Simulation summary

formula & symmetry & functional & result \\
\hline
InGa$_2$BP$_4$ & Pm, monoclinic & PBEsol & lowest optical phonon at the zone centre (negative if imaginary) 54.52 cm⁻¹ \\
Sr$_2$ZrTiO$_6$ & C2/m, monoclinic & r2SCAN & lowest optical phonon at the zone centre (negative if imaginary) 59.18 cm⁻¹; mean electronic relative permittivity 4.838; long-wavelength refractive index (mean over directions) 2.200 \\